First-principles data

crystal & symmetry & method & result & experimental value \\
\hline
orthorhombic SnHfTe3 & #62 & r2SCAN+rVV10 & energy above hull 21 meV/atom; cohesive energy 4.21 eV/atom; density 6.88 g/cm³; formation energy with spin-orbit coupling -0.671 eV/atom & - \\
SrSc4Pt5 & P4/mmm & r2SCAN meta-GGA & shear modulus 44.4 GPa; Young's modulus 119 GPa; Poisson ratio 0.34; density 10.9 g/cm³; hydrostatic bulk modulus 120 GPa; universal anisotropy index 0.16 & - \\
Ag$_{2}$SnSe$_{3}$ & No. 44 & r2SCAN+rVV10 & density 5.78 g/cm³ & Ag2SnSe3 (cubic): density = 7.05 g/cm³ (synthesized at 6.5 GPa and 1000 C, X-ray density) \\
PbCuOsO$_{5}$ & No. 15 & r2SCAN+U & magnetic moment 0.00 μB/atom & - \\
Rb4U3O8(AsO4)2 & P21/m & HSE06 hybrid DFT & theoretical least direct gap 4.00 eV; theoretical band gap with spin-orbit coupling 3.57 eV; theoretical least direct gap with spin-orbit coupling 3.60 eV & - \\
hexagonal MnNiGa & - & r2SCAN meta-GGA & states at the Fermi level 0.39 per eV per atom & - \\
RaGdMn2O5 & P4/mmm & r2SCAN+U & mean Bader basin volume (Ra) 24.5 Å³; mean Bader basin volume (Gd) 14.0 Å³; mean Bader basin volume (Mn) 9.6 Å³; mean Bader basin volume (O) 12.8 Å³ & - \\
Tl$_{2}$Fe(SeO$_{3}$)$_{2}$ & No. 12 & HSE06 hybrid DFT & theoretical least direct gap 1.78 eV; theoretical band gap with spin-orbit coupling 1.56 eV & - \\
C$_{16}$H$_{15}$NOS & No. 9 & r2SCAN with spin–orbit coupling & valence spin splitting 0.00 meV; conduction spin splitting 0.00 meV & - \\
Er$_{3}$Ag$_{3}$Ga$_{8}$ & No. 71 & r2SCAN meta-GGA & states at the Fermi level per eV per atom of its element (Er 5d) 0.37; states at the Fermi level per eV per atom of its element (Ag 4d) 0.046; states at the Fermi level per eV per atom of its element (Ga 4s) 0.028; states at the Fermi level per eV per atom of its element (Ga 4p) 0.12 & - \\
Sc$_{2}$TiGaN & No. 123 & r2SCAN meta-GGA & nearest neighbours (Ti–N) 2.05 Å; nearest neighbours (Sc–N) 2.19 Å; nearest neighbours (Sc–Ga) 3.00 Å & - \\
Ni$_{2}$VAl & No. 225 & r2SCAN meta-GGA & shear modulus 64.5 GPa; Young's modulus 175 GPa; Poisson ratio 0.36; density 6.83 g/cm³; hydrostatic bulk modulus 201 GPa; universal anisotropy index 4.1 & - \\
C$_{14}$H$_{18}$CuMo$_{4}$N$_{10}$O$_{13}$ & No. 2 & HSE06 hybrid DFT & theoretical band gap 3.11 eV & - \\
MgIn$_{8}$ & No. 139 & r2SCAN meta-GGA & mean interband ε2 from 800 to 2500 nm 84 & - \\
In$_{4}$B$_{6}$O$_{15}$ & No. 146 & r2SCAN meta-GGA & energy above hull 100 meV/atom; cohesive energy 5.81 eV/atom; density 3.85 g/cm³ & - \\
YbMnF$_{6}$ & No. 2 & r2SCAN+U shifted to the HSE06 gap & onset of direct absorption at 1 per μm 3.47 eV; theoretical onset above band gap 0.15 eV; onset of direct absorption at 10 per μm 3.58 eV; direct absorption at 589 nm 0.00 per μm; efficiency of an ideal solar cell 0.5 μm thick by direct absorption 1.3 % & - \\